We ran CCSD(T)//ωB97X-D3(BJ) on the gas-phase EI fragmentation BClBr2 + e⁻ → [BClBr]⁺ + Br + 2e⁻ (remark: not checked against measurements) and found that its thermodynamic threshold energy at 0 K is 11.43 eV.

When the dissociative (e,2e) ionization of gas-phase As(NH2)3 to NH2⁺ and neutral As(NH2)2 is calculated with ωB97M-V//ωB97X-D3(BJ) (remark: not checked against measurements), the thermodynamic threshold energy at 0 K is 14.10 eV.

When the gas-phase ion-pair formation e⁻ + Ru(CO)4(PH3) → Ru(CO)4⁻ + PH3⁺ + e⁻ is calculated with ωB97M-V//ωB97X-D3(BJ) (remark: not checked against measurements), the thermodynamic threshold energy at 0 K is 9.35 eV.

We ran CCSD(T)//ωB97X-D3(BJ) on the gas-phase dissociative ionization e⁻ + Co(NH2) → Co + NH2⁺ + 2 e⁻ (remark: not checked against measurements) and found that its thermodynamic threshold energy at 0 K is 14.08 eV.

We ran CCSD(T)//ωB97X-D3(BJ) on the dissociative (e,2e) ionization of gas-phase PdO(OH) to OH⁺ and neutral PdO (remark: not checked against measurements) and found that its thermodynamic threshold energy at 0 K is 15.79 eV.

When ion-pair production in the gas phase (e + LaCl3(PH3) → LaCl2(PH3)⁺ + Cl⁻ + e) is calculated with PBE0-D3(BJ)//ωB97X-D3(BJ) (remark: not checked against measurements), the thermodynamic threshold energy at 0 K is 7.19 eV.

We ran B2GP-PLYP-D3(BJ)//ωB97X-D3(BJ) on the gas-phase dissociative electron attachment e⁻ + GeMeI2 → GeI2 + CH3⁻ (remark: not checked against measurements) and found that its thermodynamic threshold energy at 0 K is 1.44 eV.

We ran PBE0-D3(BJ)//ωB97X-D3(BJ) on the gas-phase dissociative ionization e⁻ + WO2Me2 → WO2Me + CH3⁺ + 2 e⁻ (remark: not checked against measurements) and found that its thermodynamic threshold energy at 0 K is 13.51 eV.

We ran B2GP-PLYP-D3(BJ)//ωB97X-D3(BJ) on the reaction SiCl3(NiPr2)(g) + e⁻ → SiCl3⁺(g) + NiPr2(g) + 2e⁻ (remark: not checked against measurements) and found that its thermodynamic threshold energy at 0 K is 11.96 eV.

We ran ωB97M-V//ωB97X-D3(BJ) on the gas-phase DEA pathway of Co(SiH3)(CO) with Co(CO)⁻ as the ionic fragment and SiH3 as the neutral fragment (remark: not checked against measurements; unsure, as CCSD(T) disagrees; spin-contaminated) and found that its thermodynamic threshold energy at 0 K is 2.19 eV.

When the gas-phase dissociative electron attachment e⁻ + Mo(NtBu)2Me → Mo(NtBu)2⁻ + CH3 is calculated with ωB97M-V//ωB97X-D3(BJ) (remark: not checked against measurements), the thermodynamic threshold energy at 0 K is 1.56 eV.

We ran r2SCAN-D4//ωB97X-D3(BJ) on the gas-phase ion-pair formation e⁻ + CrO2Br → CrOBr⁺ + O⁻ + e⁻ (remark: not checked against measurements; the double hybrid and the other functionals disagree; a ground state's spin is unsure) and found that its thermodynamic threshold energy at 0 K is 12.65 eV.

When the gas-phase dissociative ionization e⁻ + SiH2(NHtBu) → SiH(NHtBu) + H⁺ + 2 e⁻ is calculated with B2GP-PLYP-D3(BJ)//ωB97X-D3(BJ) (remark: not checked against measurements), the thermodynamic threshold energy at 0 K is 15.70 eV.

We ran r2SCAN-D4//ωB97X-D3(BJ) on the gas-phase dissociative electron attachment e⁻ + Hf(NMe2)3(OiPr) → Hf(NMe2)2(OiPr) + NMe2⁻ (remark: not checked against measurements) and found that its thermodynamic threshold energy at 0 K is 3.42 eV.

We ran r2SCAN-D4//ωB97X-D3(BJ) on the gas-phase DEA reaction C2HCl3 + e⁻ → CCl2CCl⁻ + H (parent molecule: trichloroethylene) (remark: not checked against measurements) and found that its thermodynamic threshold energy at 0 K is 2.04 eV.

When the gas-phase dissociative electron attachment e⁻ + Sn(NHMe)(NEtMe) → Sn(NEtMe) + NHMe⁻ is calculated with ωB97M-V//ωB97X-D3(BJ) (remark: not checked against measurements), the thermodynamic threshold energy at 0 K is 2.50 eV.

We ran r2SCAN-D4//ωB97X-D3(BJ) on the gas-phase dissociative ionization e⁻ + NbOBr2 → NbOBr⁺ + Br + 2 e⁻ (remark: not checked against measurements) and found that its thermodynamic threshold energy at 0 K is 12.06 eV.

When the gas-phase ion-pair formation e⁻ + B(SiH3)Cl2 → BCl2⁺ + SiH3⁻ + e⁻ is calculated with r2SCAN-D4//ωB97X-D3(BJ) (remark: not checked against measurements), the thermodynamic threshold energy at 0 K is 9.56 eV.

We ran r2SCAN-D4//ωB97X-D3(BJ) on the gas-phase dissociative electron attachment e⁻ + Sn(OAc) → Sn⁻ + OAc (remark: not checked against measurements) and found that its thermodynamic threshold energy at 0 K is 2.48 eV.

We ran ωB97M-V//ωB97X-D3(BJ) on the gas-phase ion-pair formation e⁻ + PH2(OEt) → PH(OEt)⁺ + H⁻ + e⁻ (remark: not checked against measurements) and found that its thermodynamic threshold energy at 0 K is 10.15 eV.

When the gas-phase dissociative ionization e⁻ + TaEtCl → TaEt + Cl⁺ + 2 e⁻ is calculated with r2SCAN-D4//ωB97X-D3(BJ) (remark: not checked against measurements; a ground state's spin is unsure), the thermodynamic threshold energy at 0 K is 18.49 eV.

We ran ωB97M-V//ωB97X-D3(BJ) on the gas-phase ion-pair formation e⁻ + AsH(NHMe)2 → AsH(NHMe)⁻ + NHMe⁺ (rearranged) + e⁻ (remark: not checked against measurements) and found that its thermodynamic threshold energy at 0 K is 7.67 eV.

When the gas-phase ion-pair formation e⁻ + SnHBr3 → SnHBr2⁺ + Br⁻ + e⁻ is calculated with ωB97M-V//ωB97X-D3(BJ) (remark: not checked against measurements), the thermodynamic threshold energy at 0 K is 7.81 eV.

We ran B2GP-PLYP-D3(BJ)//ωB97X-D3(BJ) on the gas-phase dissociative ionization e⁻ + InMeCl2 → InMeCl + Cl⁺ + 2 e⁻ (remark: not checked against measurements) and found that its thermodynamic threshold energy at 0 K is 16.76 eV.

When the gas-phase dissociative ionization e⁻ + AlMe(NHtBu) → AlMe⁺ + NHtBu + 2 e⁻ is calculated with CCSD(T)//ωB97X-D3(BJ) (remark: not checked against measurements), the thermodynamic threshold energy at 0 K is 10.55 eV.

When the gas-phase dissociative electron attachment e⁻ + ZrCpBr → ZrBr + Cp⁻ is calculated with PBE0-D3(BJ)//ωB97X-D3(BJ) (remark: not checked against measurements; a ground state's spin is unsure), the thermodynamic threshold energy at 0 K is 3.19 eV.

When the gas-phase dissociative ionization e⁻ + CuF(vtms) → Cu(vtms)⁺ (rearranged) + F + 2 e⁻ (vtms: vinyltrimethylsilane) is calculated with B2GP-PLYP-D3(BJ)//ωB97X-D3(BJ) (remark: not checked against measurements), the thermodynamic threshold energy at 0 K is 11.25 eV.

When the gas-phase dissociative ionization e⁻ + 1,3-C4F6 → CF2CFCCF2⁺ + F + 2 e⁻ (parent molecule: hexafluoro-1,3-butadiene) is calculated with r2SCAN-D4//ωB97X-D3(BJ), the thermodynamic threshold energy at 0 K is 12.75 eV.

We ran CCSD(T)//ωB97X-D3(BJ) on the gas-phase EI fragmentation SnH2Br2 + e⁻ → [SnH2Br]⁺ + Br + 2e⁻ (remark: not checked against measurements) and found that its thermodynamic threshold energy at 0 K is 11.03 eV.

When the gas-phase dissociative electron attachment e⁻ + GaMe2(NCO) → GaMe(NCO) + CH3⁻ is calculated with B2GP-PLYP-D3(BJ)//ωB97X-D3(BJ) (remark: not checked against measurements), the thermodynamic threshold energy at 0 K is 3.23 eV.

When dissociative electron capture by GaH to give Ga + H⁻ in the gas phase is calculated with CCSD(T)//ωB97X-D3(BJ) (remark: not checked against measurements), the thermodynamic threshold energy at 0 K is 2.08 eV.

When the process e⁻ + In(SiH3)2 → In(SiH3) + SiH3⁻ (dissociative attachment, gas phase) is calculated with PBE0-D3(BJ)//ωB97X-D3(BJ) (remark: not checked against measurements), the thermodynamic threshold energy at 0 K is -0.02 eV.